First-principles data

Calculations on ordered Ga0.5Al0.5N (R3m, no. 160) with DFT-r2SCAN yield a theoretical smallest direct gap of 3.204 eV.